Simulation summary

transition-state theory on ωB97M-V//r2SCAN+rVV10 predicts that the reaction [C2H5O]* + HfCp(NMe2)3 → NMe2* + [C2H5O]Hf(C5H5)(NMe2)2 (HfCp(NMe2)3 = (cyclopentadienyl)tris(dimethylamido)hafnium) at a full inhibitor layer of ethanol (bound by EtOH + OH* → C2H5O* + H2O; 5.9 per nm²) on a-HfO$_{2}$ with an OH site density of 6.7 sites/nm² (surface cell area 1.19 nm², p = 10 Pa) (remark: not checked against measurements; a higher saddle may lie on the way; from a constrained structure, not a true saddle; in the adsorbed product the ligand only bridges to the surface; one patch of a glass that a learned potential made; the constraint may raise the top; with estimated vibrations) has a common logarithm of the net per-site reaction rate in s⁻¹ at 150 °C, competition from other reactions ignored of -34.5, a common logarithm of the net per-site reaction rate in s⁻¹ at 250 °C, competition from other reactions ignored of -29.3 and a common logarithm of the net per-site reaction rate in s⁻¹ at 350 °C, competition from other reactions ignored of -25.7.
transition-state theory on rev-vdW-DF2//r2SCAN+rVV10 gives the reaction MoO2Cl2 → MoO2Cl* + Cl* on bare ruthenium(10$\bar{1}$0) (surface cell area 0.92 nm², p = 10 Pa) (remark: this method missed its lab check on sticking probabilities; its electronic state is in doubt; no saddle was found; r2SCAN+rVV10's magnetism here may be an artefact; the path is probably at a poor site; the product can fall back, so it assumes a further step that takes 1 s) a common logarithm of the net per-site reaction rate in s⁻¹ at 150 °C, competition from other reactions ignored of -4.3, a common logarithm of the net per-site reaction rate in s⁻¹ at 250 °C, competition from other reactions ignored of -3.4, a common logarithm of the net per-site reaction rate in s⁻¹ at 350 °C, competition from other reactions ignored of -2.8 and a common logarithm of the net per-site reaction rate in s⁻¹ at 450 °C, competition from other reactions ignored of -2.4.
transition-state theory on optB88-vdW//r2SCAN+rVV10 gives the reaction O-H* + SiH3(NiPr2) → O-SiH3* + HNiPr2 (SiH3(NiPr2) = (diisopropylamino)silane) on amorphous SiO2 with 4.1 OH per nm² (1.45 nm² cell, gas at 10 Pa) (remark: r2SCAN+rVV10 missed its lab check on sticking probabilities; one patch of a glass that a learned potential made; the reference surface relaxed to a lower form; the slab has a lower form) a common logarithm of the net per-site reaction rate in s⁻¹ at 150 °C, competition from other reactions ignored of 4.3, a common logarithm of the net per-site reaction rate in s⁻¹ at 250 °C, competition from other reactions ignored of 4.3, a common logarithm of the net per-site reaction rate in s⁻¹ at 350 °C, competition from other reactions ignored of 4.1 and a common logarithm of the net per-site reaction rate in s⁻¹ at 450 °C, competition from other reactions ignored of 3.6.
transition-state theory on optB88-vdW//r2SCAN+rVV10 gives the reaction Ru(tmm)(CO)3 → Ru(tmm)(CO)2* + CO (Ru(tmm)(CO)3 = tricarbonyl(trimethylenemethane)ruthenium) at a full inhibitor layer of pivalic acid (bound by tBuCOOH + NH2* → C5H9O2* + NH3; 3.4 per nm²), less one molecule per cell, on NH$_{2}$/NH-terminated amorphous Si$_{3}$N$_{4}$ (4.3 NH$_{2}$/nm², 4.3 NH/nm²) (surface cell area 1.16 nm², p = 10 Pa) (remark: not checked against measurements; an unconfirmed saddle; its edge-sharing tetrahedra may be unusually reactive; one patch of a glass that a learned potential made; the slab has a lower form; with estimated vibrations) a common logarithm of the net per-site reaction rate in s⁻¹ at 150 °C, competition from other reactions ignored of -22.7, a common logarithm of the net per-site reaction rate in s⁻¹ at 250 °C, competition from other reactions ignored of -18.4 and a common logarithm of the net per-site reaction rate in s⁻¹ at 350 °C, competition from other reactions ignored of -15.4.
transition-state theory on r2SCAN+rVV10 predicts that the reaction Mo(cht)(CO)3 → Mo(cht)(CO)2* + CO* (Mo(cht)(CO)3 = tricarbonyl(cycloheptatriene)molybdenum) at a full inhibitor layer of butanethiol (bound by BuSH → C4H9S* + ½ H2; 5.9 per nm²), less one molecule per cell, on bare molybdenum(110) (surface cell area 1.54 nm², p = 10 Pa) (remark: not checked against measurements; a higher saddle may lie on the way; a spectator ligand has slipped on or left its metal; from a constrained structure, not a true saddle; other bonds change too; the inhibitors move aside, over an unknown barrier; the top may be a constrained point on the way into the layer; with estimated vibrations) has a common logarithm of the net per-site reaction rate in s⁻¹ at 150 °C, competition from other reactions ignored of -21.4, a common logarithm of the net per-site reaction rate in s⁻¹ at 250 °C, competition from other reactions ignored of -18.1 and a common logarithm of the net per-site reaction rate in s⁻¹ at 350 °C, competition from other reactions ignored of -15.8.
transition-state theory on r2SCAN+rVV10 gives the reaction [C4H9S]* + Ru(EtCp)2 → EtCp* + [C4H9S]Ru(EtCp) (Ru(EtCp)2 = bis(ethylcyclopentadienyl)ruthenium) at a full inhibitor layer of butanethiol (bound by BuSH → C4H9S* + ½ H2; 5.6 per nm²), less one molecule per cell, on bare TiN(100) (1.78 nm² cell, gas at 10 Pa) (remark: not checked against measurements; from a constrained structure, not a true saddle; the final products' energy is unknown; the reference layer relaxed to a lower form; with estimated vibrations) a common logarithm of the net per-site reaction rate in s⁻¹ at 150 °C, competition from other reactions ignored of -50.4, a common logarithm of the net per-site reaction rate in s⁻¹ at 250 °C, competition from other reactions ignored of -41.0 and a common logarithm of the net per-site reaction rate in s⁻¹ at 350 °C, competition from other reactions ignored of -34.5.
transition-state theory on r2SCAN+rVV10 gives the reaction MoCl5 → MoCl4* + Cl* at a full inhibitor layer of methanethiol (bound by MeSH + OH* → CH3S* + H2O; 4.5 per nm²) on amorphous Al2O3 with 7.2 OH per nm² (1.11 nm² cell, gas at 10 Pa) (remark: not checked against measurements; from a constrained structure, not a true saddle; in the adsorbed product the ligand only bridges to the surface; one patch of a glass that a learned potential made; the product can fall back, so it assumes a further step that takes 1 s; the slab has a lower form; with estimated vibrations) a common logarithm of the net per-site reaction rate in s⁻¹ at 250 °C, competition from other reactions ignored of -18.1, a common logarithm of the net per-site reaction rate in s⁻¹ at 400 °C, competition from other reactions ignored of -17.2 and a common logarithm of the net per-site reaction rate in s⁻¹ at 550 °C, competition from other reactions ignored of -16.5.
transition-state theory on r2SCAN+rVV10 predicts that the reaction SiH(NMe2)3 → Si(NMe2)3* + H* (SiH(NMe2)3 = tris(dimethylamino)silane) on bare tungsten(110) (surface cell area 1.13 nm², p = 10 Pa) (remark: this method missed its lab check on sticking probabilities; an upper limit; no saddle was found) has a common logarithm of the net per-site reaction rate in s⁻¹ at 150 °C, competition from other reactions ignored of 4.3, a common logarithm of the net per-site reaction rate in s⁻¹ at 250 °C, competition from other reactions ignored of 4.3, a common logarithm of the net per-site reaction rate in s⁻¹ at 350 °C, competition from other reactions ignored of 4.2 and a common logarithm of the net per-site reaction rate in s⁻¹ at 450 °C, competition from other reactions ignored of 4.2.
transition-state theory on rev-vdW-DF2//r2SCAN+rVV10 gives the reaction SiMe2(C2H4CF3)(NMe2) → C7H15F3NSi* + H* (by C-H scission; SiMe2(C2H4CF3)(NMe2) = (dimethylamino)dimethyl(3,3,3-trifluoropropyl)silane) on bare copper(111) (surface cell area 0.88 nm², p = 10 Pa) (remark: this method missed its lab check on sticking probabilities; assumes that the H is carried off; crowded by its periodic images) a common logarithm of the net per-site reaction rate in s⁻¹ at 150 °C, competition from other reactions ignored of -2.2, a common logarithm of the net per-site reaction rate in s⁻¹ at 250 °C, competition from other reactions ignored of -2.2, a common logarithm of the net per-site reaction rate in s⁻¹ at 350 °C, competition from other reactions ignored of -2.1 and a common logarithm of the net per-site reaction rate in s⁻¹ at 450 °C, competition from other reactions ignored of -2.0.
transition-state theory on r2SCAN+rVV10 gives the reaction O-H* + SiMe3(NMe2) → O-SiMe3* + HNMe2 (SiMe3(NMe2) = (dimethylamino)trimethylsilane) on hydroxylated m-ZrO$_{2}$($\bar{1}$11) with 4.5 bridging OH/nm² (surface cell area 1.33 nm², p = 10 Pa) (remark: this method missed its lab check on sticking probabilities; includes a rearrangement of the surface) a common logarithm of the net per-site reaction rate in s⁻¹ at 150 °C, competition from other reactions ignored of -0.6, a common logarithm of the net per-site reaction rate in s⁻¹ at 250 °C, competition from other reactions ignored of -1.0, a common logarithm of the net per-site reaction rate in s⁻¹ at 350 °C, competition from other reactions ignored of -1.3 and a common logarithm of the net per-site reaction rate in s⁻¹ at 450 °C, competition from other reactions ignored of -1.5.